{"formula": "Na3H5Se4O16", "sg": "P-1", "xc": "DFT-r2SCAN", "elastic constant C44 [GPa]": 17.6, "elastic constant C55 [GPa]": 15.1, "elastic constant C66 [GPa]": 15.1, "elastic constant C14 [GPa]": 1.0, "elastic constant C15 [GPa]": 1.0, "elastic constant C16 [GPa]": -0.7}
{"formula": "Cr6NiIr5", "sg": "Immm", "xc": "DFT-r2SCAN", "ΔHf [eV atom⁻¹]": -0.20}